## AlMe2(OiPr) adsorbed on hydroxylated β-Ga2O3(010), with 5.8 terminal OH and 5.8 bridging OH per nm², molecular adsorbate, areal density 0.73 nm⁻²
r2SCAN+rVV10 results
remark: a bond of the surface opens
shortest adsorbate–surface O–Ga distance: 1.99 Å
shortest adsorbate–surface Al–O distance: 1.86 Å
largest change in Al-O bond length on adsorption: 0.214 Å
largest change in C-O bond length on adsorption: 0.067 Å
largest change in Al-C bond length on adsorption: 0.031 Å